polar orthorhombic (Pca21) ZrO2 with Al on 6.25% of the cation sites and compensating vacancies on 1.56% of the O sites, with the dopants filling adjacent cation planes in turn, normal to the polar phase's b axis, stress-free, Zr30Al2O63 cell, uniform polarization reversal with oxygen crossing the cation planes, through Pbcm | r²SCAN (remark: not checked against measurements) | polarisation switching barrier: 155.6 meV per formula unit | total energy change on polarization reversal with the dopant configuration frozen: 0.1 meV per formula unit | ½ΔP on switching, c-axis component: 76.7 μC/cm2
elementary step AlH(CH3)2I* → AlH(CH3)2* + I* on the Al/Cu-terminated η2-CuAl(001) surface, with cell axes ordered b < c < a | harmonic transition-state theory on RPBE//rev-vdW-DF2 | log10 k_fwd (s⁻¹) at 200 °C: 7.1 | log10 k_fwd (s⁻¹) at 300 °C: 8.0 | log10 k_fwd (s⁻¹) at 400 °C: 8.6 | log10(k_rev/s⁻¹) at 300 °C, per site at unit coverages: 8.3
interstitial H near the interface of amorphous La2O3 on amorphous HfO2, 5.3 Å into the amorphous La2O3 from interface 2, bonded to 1 La + 1 O at charge +1, bonded to 3 La at charge -1 | HSE (remark: one site in one model) | M_tot (spin) for charge state +1: 0.00 μB | closest-neighbor bond length of the H atom, to O, charge state +1: 0.973 angstrom | net atomic charge on the H atom from IAO population analysis, charge state +1: 0.35 e
hydrogenated amorphous silicon carbonitride (SiCN:H) with 21% H (modelled as Si46N32C26H28), reaction Si-H + HCl → Si-Cl + H2 of one molecule with one Si-H bond, at one 1.5 Å bond picked as typical, with the attacked Si bonded to H at 1.50, C at 1.78, C at 1.82 and C at 1.97 Å, and the leaving H to 1 Si | r2SCAN on r2SCAN+rVV10 geometries (remark: the same calculation in r2SCAN+rVV10 missed its lab check on reaction energies; the glass is a bond-switching model; this glass's gap and easiest reactions may be those of defects) | ΔE_rxn (vs. free molecule + empty glass, by-product removed to the gas phase, negative = favourable): -0.81 eV
hexagonal La2O3 (P-3m1), Co on La's site | HSE (remark: a further charge may be stable; this method missed its lab check) | lowest stable charge state: -3 e
fluorinated monoclinic HfO2(001), with 7.6 bridging F per nm², then modified (added HF: 0.9 per nm²), recoil ejection of OH from the surface, kick along the outward normal to the group OH as a whole, which has 2 O-Hf bonds to the surface and whose O lies 0.96 Å below the highest atom, 1.06 nm² cell at 0 K | r²SCAN (remark: not checked against measurements) | single-point removal energy of neutral OH with no geometry optimization: 6.43 eV
additional ruthenium atom in the amorphous W2N matrix, relaxed from the largest voids, mean over sites | RPBE on r2SCAN geometries (remark: the same calculation in r2SCAN missed its lab check; a learned potential made the glass; a lower path may be missing; an estimate, as the glass settled further at some sites; single hops understate the barrier to diffusion) | solution energy at the saddle point of the lowest-barrier hop, relative to bulk Ru: 2.10 eV
monolayer GaSe-type AlSe on a polar monolayer of CuInP2Se6, √3×√3 on 1×1 cells, rotated by 30°, the polar layer strained to fit, as the polar layer's dipole switches from away from GaSe-type AlSe to toward it | rev-vdW-DF2 with spin-orbit coupling (remark: not checked against measurements) | change in the mean electrostatic potential at GaSe-type AlSe's atoms relative to the polar layer's: 0.258 V
model 2 of the a-HfO2/a-SiO2 interface with a nearby oxygen vacancy, 5.3 Å into the amorphous SiO2 from interface 1, total charge 0, reaction: Si-Si + a free H atom → Si• + H-Si, or a bridge of H | HISS + transition-state theory with a kT/h prefactor (remark: one path at one site in one model; not checked against measurements) | log10 of the ZPE-corrected reverse rate constant in s⁻¹ at 125 °C: -8.3 | log10 of the ZPE-corrected reverse rate constant in s⁻¹ at 400 °C: 0.6
the reactant complex of the gas-phase protolysis TaBr5 + HN(CH3)2 → Ta(N(CH3)2)Br4 + HBr, singlet | ωB97X-D3(BJ) | S_rel (298 K, 1 bar, separated reactants as zero): -178.3 J/(mol K) | net Hirshfeld charge on the first reactant moiety: -0.21 e
heavily Ga-doped diamond (Fd-3m, doping concentration 1.4 × 10²¹ cm⁻³, 0.781% of C lattice sites), periodic array of neutral dopants, at the undoped r2SCAN lattice, no spin-orbit coupling | HSE06 on r2SCAN geometries (remark: not checked against measurements; its carriers are neither clearly free nor bound; the valence band edge is ill-defined) | doping-induced shift of the lowest level of the split valence band edge (minority spin): -0.457 eV | spectral weight of the lowest sublevel of the split VB edge for minority spin: 54 % | doping-induced shift of the second-lowest level of the split valence band edge (minority spin): 0.818 eV | minority-spin spectral weight of the second-lowest level of the split valence band edge: 43 %
reconstructed amorphous Al2O3 with OH, then OH replaced by Cl at 5.4 per nm², recoil ejection of AlCl from the surface, kick along the outward normal to the group fragment of 1 Al and 1 Cl as a whole with ligands that it shared with its neighbours, which has 3 Al-O and 1 Cl-Al bonds to the surface and whose Al lies 3.80 Å below the highest atom, 1.11 nm² cell at 0 K, one trajectory after a recoil of 28.84 eV | r2SCAN molecular dynamics (remark: a learned potential made the glass) | force pulling the fragment of 1 Al and 1 Cl back (at 5.74 fs): 5.61 eV/Å | force pulling the fragment of 1 Al and 1 Cl back (at 11.6 fs): 7.02 eV/Å | force pulling the fragment of 1 Al and 1 Cl back (at 17.66 fs): 6.88 eV/Å | force pulling the fragment of 1 Al and 1 Cl back (at 24 fs): 6.26 eV/Å | force pulling the fragment of 1 Al and 1 Cl back (at 30.71 fs): 5.36 eV/Å | force pulling the fragment of 1 Al and 1 Cl back (at 39.05 fs): 2.86 eV/Å
α-cristobalite SiO2(101) with a single-silanol density of 4.9 nm⁻², band of the O-H stretch of weakly hydrogen-bonded OH bonded to Si (the higher in wavenumber of 2 such; one mode per cell) at the reacting site after the step O-MoOCl3* + NH3 → O-MoOCl2(NH2)* + HCl (earlier: MoOCl4 binds at O-H and loses Cl as HCl), 1.6 nm² cell | r2SCAN+rVV10 (remark: such values missed their lab check in r2SCAN+rVV10; the product may have lower forms) | wave number (harmonic): 3784 cm-1 | vibrational wavenumber in the harmonic approximation with hydrogen exchanged for deuterium: 2756 cm-1
ZnO, Pt_i migration, path: the lowest for long-range travel within one plane, charge 0 | r²SCAN (remark: not checked against measurements) | E_mig: 1.30 eV
Ni (Fm-3m), free-standing 1.73 nm thick (100) film, 10 atomic layers, 300 K, current along [011] | RPBE on rescaled PBEsol geometries (remark: not checked against measurements; a lower magnetic state may have been missed) | ballistic conductance per width G/W at -0.2 eV relative to the Fermi level: 32.7 G₀/nm | ballistic conductance per width G/W at -0.1 eV relative to the Fermi level: 33.7 G₀/nm | ballistic conductance per width G/W at +0.1 eV relative to the Fermi level: 34.5 G₀/nm | ballistic conductance per width G/W at +0.2 eV relative to the Fermi level: 29.7 G₀/nm
amorphous WO3, reaction W-O + H2S → W-SH + H-O of one molecule with one W-O bond, at one 1.93 Å bond picked as typical, with the attacked W bonded to 6 O, and the leaving O to 2 W at an angle of 109° to the bond | r2SCAN+rVV10 (remark: a learned potential made the glass; its cells are open ones, with large voids; the attacked bond doesn't fully break; a higher saddle may lie on the way) | zero-point energy (ZPE) contribution to the transition state energy, referenced to the isolated molecule and the empty glass: 0.00 eV
HfO2:La,Y (Pbcn, cation fractions 3.12% La and 3.12% Y, compensating V_O on 1.56% of O sites), stress-free, one quasi-random Hf30LaYO63 cell | r²SCAN (remark: not checked against measurements) | theoretical energy band gap (counting any defect levels): 4.00 eV
reaction Ni(CH2CHCH2)2* → Ni(CH2CHCH2)* + CH2CHCH2* on Ni/Si-terminated NiSi(111) precovered with 5.2 I per nm², 1.16 nm² cell | harmonic transition-state theory on RPBE//rev-vdW-DF2 (remark: the saddle has no imaginary mode on a rigid slab; the surface itself rearranges; may be too fast, as any rise to the separated fragments isn't counted) | log10 of the reactive sticking coefficient at 300 °C, neglecting site blocking by the layer: -23.5
Ag_1 on Nb(110) | GGA-PBEsol (remark: the same calculation in r2SCAN+rVV10 missed its lab check on barriers) | hopping barrier along the easiest diffusion direction: 0.250 eV
rutile SnO2 (P42/mnm), C incorporated on the O sublattice (C_O), net spin 0 μB at charge +4 and 1 μB at charge +3, in a metastable form at charge +3 | DD-r2SCAN (remark: it has rearranged away from the named sites; one charge is never the lowest (negative U); the same atoms are lower as another defect; an unsure charge correction; from an extrapolated curve; such values missed their lab check) | structural relaxation energy of the q = +3 state from the atomic positions of the q = +4 state: 0.85 eV | Huang–Rhys factor in charge state +3, starting from the geometry of charge state +4: 27
amorphous Ga-Zn-O with Ga:Zn = 1:5, O atom (bonded to 1 Ga and 2 Zn; 2.68 Å from the defect) at interstitial H (charge -1; as a hydroxyl; nearest metals Zn at 2.4 Å, Zn at 2.4 Å, Zn at 2.5 Å, Ga at 2.6 Å and Zn at 2.8 Å) | LAK on r2SCAN geometries (remark: such values missed their lab check; a learned potential made the glass; metals trap two of the electrons, and in HSE06 such forms are almost never as stable as charge +1) | ¹⁷O quadrupole coupling constant (C_Q): 3.97 MHz
SiH2OCH(CH3)2 on Si/Ti-terminated Ti5Si3(0001) | rev-vdW-DF2 (remark: the program warned about an electronic state) | q_ads (Bader): -0.69 e | work function change upon adsorption at one adsorbate per 1.44 nm²: -0.49 eV | highest harmonic vibrational frequency of the adsorbate: 3022 cm-1
amorphous In-Ga-Zn-O (In:Ga:Zn = 1:3:6), O atom (bonded to 2 Ga and 1 Zn; 2.90 Å from the defect) at an O vacancy holding one H (charge -1; as H on metal; the missing O was bonded to 2 Ga and 2 Zn; nearest metals Zn at 1.8 Å, Zn at 2.2 Å, Ga at 2.7 Å, Ga at 3.1 Å and Ga at 3.4 Å) | r²SCAN (remark: such values missed their lab check; a learned potential made the glass; it may ionize in a larger cell; metals trap two of the electrons, and in HSE06 such forms are almost never as stable as charge +1) | ¹⁷O quadrupole coupling constant (C_Q): 5.13 MHz | η (EFG): 0.87
Ga2O3 in the amorphous state, O atom (neighbours Ga at 1.87 Å (which has 4 O), Ga at 1.91 Å (3 O), Ga at 1.95 Å (5 O); 3.55 Å from the defect) at an O vacancy (charge 0; the missing O was bonded to 4 Ga; nearest metals Ga at 2.0 Å, Ga at 2.1 Å, Ga at 2.3 Å, Ga at 2.3 Å and Ga at 3.1 Å) | r2SCAN with half a core hole (remark: such values missed their lab check; a learned potential made the glass) | chemical shift of the O K absorption edge onset vs. the same atom with the defect absent: -1.25 eV | change in oxygen K-edge X-ray absorption centroid energy from that of the same atom without the defect: -0.15 eV
wurtzite-type Al0.67Sc0.33N containing 8.33 at.% substitutional arsenic on an anion basis, stress-free, one quasi-random Al32Sc16N44As4 cell | r2SCAN+rVV10 | mean Bader charge on Al atoms: 2.48 e | mean Bader charge on Sc atoms: 1.86 e | mean Bader charge on N atoms: -2.30 e | mean Bader charge on As atoms: -1.99 e
single layer of MoS2, recoil ejection of Mo from the surface, kick along the outward normal to the Mo atom, which has 6 Mo-S bonds to the surface and lies 1.56 Å below the highest atom, 1.40 nm² cell at 0 K | PBEsol on r2SCAN geometries (remark: not checked against measurements) | rigid dissociation energy for loss of neutral Mo (no atoms relaxed): 15.32 eV
Sc substitutional at the Se site of freestanding single-layer 2H-WSe2 | HSE (remark: such values missed their lab check) | (+1/0) donor level above the valence band: 0.37 eV | donor ionization energy (+1/0): 1.70 eV | ε(+1/0) − E_vac: -5.10 eV | acceptor ionization energy (0/-1): 1.46 eV | (0/-1) acceptor level below the conduction band: 0.62 eV | ε(0/-1) − E_vac: -4.02 eV
CdTe, In incorporated on the Cd sublattice (In_Cd) | HSE | nearest-neighbour distance d_NN of In (neighbour: Te), charge +1: 2.79 angstrom | off-centre displacement of the In atom at charge +1: 0.01 angstrom
amorphous In-Ga oxide (In:Ga = 2:1), In atom (with a share of the trapped electrons; neighbours O at 2.16, 2.18, 2.18 and 2.21 Å; nearest metal In at 2.83 Å; 2.98 Å from the defect) at interstitial H (charge -1; as a hydroxyl; nearest metals In at 2.8 Å, In at 2.9 Å, Ga at 2.9 Å, In at 3.0 Å and In at 3.1 Å) | r2SCAN ΔSCF (remark: not checked against measurements; a learned potential made the glass; metals trap two of the electrons, and in HSE06 such forms are almost never as stable as charge +1; includes a lasting rearrangement of the glass; without the cell's charged background, about 0.2 eV higher per unit of positive charge) | ΔBE(In 3d) relative to the In mean in the defect-free film: -0.16 eV
amorphous In-Ga-Zn oxide (In:Ga:Zn = 3:1:1), O atom (bonded to 3 In and 1 Zn; 3.44 Å from the defect) at an O vacancy with one H 3.9 Å away (charge -1; as H on metal; the missing O was bonded to 2 In and 1 Zn; the metals nearest to the vacant site are Ga at 1.1 Å, Zn at 1.8 Å, Zn at 2.0 Å, In at 3.3 Å and Zn at 3.4 Å) | r²SCAN (remark: not checked against measurements; a learned potential made the glass; it may ionize in a larger cell; metals trap two of the electrons, and in HSE06 such forms are almost never as stable as charge +1; without the cell's charged background, about 0.2 eV higher per unit of positive charge; with the core hole its sign may differ) | O 1s binding energy shift without final-state effects, relative to the O average in the defect-free film: -0.21 eV | initial-state O 1s core-level binding energy shift relative to the same atom in the defect-free structure: -0.09 eV
chlorinated rutile TiO2(110), with 2.6 terminal Cl and 2.6 bridging Cl per nm², surface Ti atom (bonded to 5 O, and to F of the adsorbate; 2.2 Å below the adsorbate-free surface's top heavy atom) beside reacted F2 (split into 2 × F (on Ti)), coverage 0.87 per nm² | PBEsol ΔSCF on r2SCAN+rVV10 geometries (remark: its lab check passed, but had no case like this; the substrate's Ti line converged slowly; other products may be lower; less sure, as electrons probably drifted into a level that the hole pulls down; less sure for a transition metal in a compound) | Ti 2p3/2 CLS relative to the substrate component: 0.45 eV
an NbOI2-type monolayer of ZrOI2, relaxed from a polar start | r²SCAN (remark: not checked against measurements; it has no polar well) | lattice vector length along the metal-oxygen chain axis: 3.987 angstrom | lattice vector length along the halogen-bridged axis: 8.321 angstrom | height difference h between the uppermost and lowermost atomic planes: 4.18 angstrom | M–M bond alternation across the halogen bridges, long minus short: 0.001 angstrom